Computed values

Formula & Symmetry & System & Theory & Remark & Result \\
\hline
V_O–F complex near the a-HfO2/a-SiO2 interface & - & 1.2 Å from interface 1 on the amorphous HfO2 side & HSE & one site in one model; includes a wider rearrangement of the stack; not checked against measurements & binding energy with respect to atomic F (positive = exothermic binding), q = +1 → +1 6.82 eV; detachment energy of fluorine as a free atom when the Fermi level lies at the conduction band edge of amorphous HfO2 4.96 eV \\
monoclinic HfO2 & - & Rh interstitial defect (Rh_i), total spin moment of 0 μB in the +1 charge state and 1 μB in the 0 charge state & HSE06 + one-dimensional multiphonon theory & one charge is never the lowest (negative U); a lower electronic state was found; other routes probably dominate; such values missed their lab check badly, and real capture can be far faster & direct nonradiative multiphonon electron capture cross section at room temperature, initial charge state +1 3.8e-17 cm²; direct nonradiative multiphonon electron capture cross section at T = 150 K, initial charge state +1 8.3e-17 cm²; direct nonradiative multiphonon electron capture cross section at T = 450 K, initial charge state +1 2.3e-17 cm²; nonradiative electron capture coefficient at room temperature, direct multiphonon emission, for a center initially in charge state +1 3.6e-10 cm³/s; activation energy of the electron capture cross-section near 300 K, charge state +1 -0.03 eV \\
InGaZnO4 with an amorphous structure & - & Zn atom (neighbours O at 1.96, 1.96, 2.08 and 2.20 Å; H at 1.75 Å; nearest metal Ga at 2.84 Å; 1.75 Å from the defect) at an O vacancy holding two H (charge +1; as two H on metals; the missing O was bonded to 1 Ga and 2 Zn; nearest metals Zn at 1.7 Å, Zn at 2.6 Å, Ga at 3.5 Å, Zn at 3.5 Å and Zn at 3.5 Å) & LAK on r2SCAN geometries & a learned potential made the glass; this form is never the stable one in HSE06 & s-like net spin within the atom's PAW radius 0.007 electrons; α minus β p-electron population in the atom's PAW sphere 0.024 electrons; spin-up minus spin-down d occupation in the atom's PAW sphere 0.042 electrons \\
gas-phase reaction Cu(Me-amd)2 + H2O → Cu(OH)(Me-amd) + HMe-amd & - & Me-amd: N,N'-dimethylacetamidinato & transition-state theory on ωB97M(2)//PBE0-D3(BJ) & not checked against measurements; the saddle lies below the separated products; the reactants first form a complex; the barrier from the reactants' complex may be much higher & log10 of the effective first-order rate constant in s⁻¹ for 100 Pa of coreactant at 200 °C 1.8; log10 of the effective first-order rate constant in s⁻¹ for 100 Pa of coreactant at 300 °C 1.9; log10 of the effective first-order rate constant in s⁻¹ for 100 Pa of coreactant at 400 °C 2.0 \\
ligand substitution [Cu(H2O)4]⁺ + H2NSO3⁻ → [Cu(H2NSO3)(H2O)3] + H2O in aqueous solution & - & ligand, in any protonation state: sulfamate & ωB97M-V/SMD//B3LYP-D4 with 12 explicit outer waters & this method missed its lab check; the method's mean absolute error on like measurements is 1.8 log units & log10 of the stability constant at 25 °C 3.6; ΔrG° at 25 °C -20.4 kJ mol⁻¹ \\
O_i in amorphous Ga2O3 & - & averaged over sites, Fermi level at EC, chemical potential from ½O2 & HSE & a learned potential made the glass; not checked against measurements, and a related check on crystals missed & defect formation energy E^f[X^q] for q = 0 1.08 eV; defect formation energy E^f[X^q] for q = -2 -2.21 eV \\
P42/nmc tetragonal HfO2, Ca on 6.25% of cation sites, compensating O vacancies on 3.12% of O sites & - & fully relaxed, single Hf30Ca2O62 SQS & LDA & the same calculation in r2SCAN+rVV10 missed its lab check; the tetragonal cell is distorted, and is tetragonal only on average & total energy relative to the ferroelectric orthorhombic phase (Pca21) -16.2 meV per formula unit \\
4H-SiC & P63mc & As on Si's site next to O on C's site, 4H polytype, charge +2, spin 1/2, on the hexagonal site of C and the quasi-cubic site of Si, about Cs symmetry, nucleus: As with 3 C at 1.90 Å, part of the defect and with the most spin & HSE & the isotropic part lacks core polarization; in a test radical the isotropic part was over 25% off the all-electron value & A_iso(⁷⁵As) 1023 MHz; ⁷⁵As anisotropic hyperfine constant b (A∥ = a + 2b) 203 MHz \\
Si(111) with a monolayer of H (one on each outermost Si atom) & - & etch step (*Si)3Si• + NF3(g) → (*Si)3SiF + NF2(g) (the dangling bond taking F from NF3), simulation cell of 1.15 nm² & rev-vdW-DF2//r2SCAN+rVV10 & r2SCAN+rVV10 missed its lab check on barriers; semilocal DFT tends to lower or remove radicals' barriers & E(TS) − E(adsorbed reactants) 0.04 eV; transition-state energy minus the sum of the isolated reactant energies -0.11 eV; energy barrier for the back reaction from the adsorbed product complex 3.04 eV; effective barrier (largest energy rise from an earlier to a later state along the pathway, including desorption) 0.12 eV \\
amorphous SiO2 with a surface F density of 4.1 nm⁻² & - & reaction F* + SiMe3(NMe2) → NMe2* + SiMe3F (SiMe3(NMe2) = (dimethylamino)trimethylsilane), A = 1.45 nm² per cell & ωB97M-V//r2SCAN+rVV10 & r2SCAN+rVV10 missed its lab check on barriers; one patch of a glass that a learned potential made; the slab has a lower form & ETS − EIS, with the adsorbed state as initial state (IS) 1.09 eV; transition-state level, with the zero of energy at the separated reactants 0.37 eV \\
N-adsorbed Cu(110) (θ = 2.8 N/nm², initially adsorbate-free surface) & - & reaction NH3(g) → N(surface) + 3/2 H2(g), surface area of 0.72 nm² per cell & r2SCAN+rVV10 & this method missed its lab check & average reaction energy from zero to this coverage 1.60 eV \\
In in place of one Ni atom 4.2 Å below the Al/Ni-terminated NiAl(110) surface & - & - & BEEF-vdW on rescaled rev-vdW-DF2 geometries & the same calculation in rev-vdW-DF2 missed its lab check on pure metals & energy to replace one nickel atom with indium, referred to gaseous InH3 less 3/2 H2 and to ferromagnetic solid nickel 1.31 eV \\